First-principles data

Within HSE06, orthorhombic MoNi3 [Pmmm, No. 47] is found to have a longitudinal speed of sound in a polycrystal of 6.220 km/s, a transverse speed of sound in a polycrystal of 3.219 km/s and an elastic Debye temperature of 474.2 K.

Within SevenNet-0 (machine-learned potential), VAg3 [Pm-3m] is found to have a longitudinal speed of sound in a polycrystal of 4.046 km/s, a transverse speed of sound in a polycrystal of 1.827 km/s and an elastic Debye temperature of 237.5 K.